Calculated properties

Task: estimate the harmonic transition-state theory on r²SCAN+rVV10//rev-vdW-DF2 result for the bond scission of adsorbed PF3 that gives PF2* and F* on rhodium (211) (remark: the same calculation in rev-vdW-DF2 missed its lab check on barriers; the slab's lower magnetic state isn't used).
Answer: log10 of the forward rate constant in s⁻¹ (200 °C) 6.6, log10 of the forward rate constant in s⁻¹ (300 °C) 7.7, log10 of the forward rate constant in s⁻¹ (400 °C) 8.4, log10 of the backward rate constant in s⁻¹ (300 °C, per site at unit coverages) 5.9 and log10 of the reaction probability per collision from the gas (300 °C) 0.0